Computed values

Calculations on the (10-14) surface of Na3HgF6 (R3, rhombohedral) with r2SCAN+rVV10 yield a γ_surf of 0.40 J/m^2.

Calculations on Sr4Zn3Si5 (P-6m2, hexagonal) with r2SCAN, with independent particles yield a k_film(365 nm) of 2.17 and a real part of the film's complex refractive index at 365 nm of 2.49.